Simulation summary

- amorphous InGaZnO₄ with a low mass density of 5.53 g cm⁻³, Zn atom (neighbours O at 2.01, 2.02, 2.03 and 2.47 Å; H at 1.71 Å; nearest metal Zn at 2.81 Å; 1.71 Å from the defect) at interstitial H (charge -1; as H on metal; nearest metals Zn at 1.7 Å, In at 1.9 Å, Zn at 2.9 Å, In at 2.9 Å and In at 3.4 Å): HSE06 ΔSCF on r2SCAN geometries (remark: not checked against measurements; a learned potential made the glass; usually not the lowest form at this charge; without the cell's charged background, about 0.2 eV higher per unit of positive charge) Zn 2p chemical shift in binding energy, referenced to the average of all Zn sites in the defect-free film 0.51 eV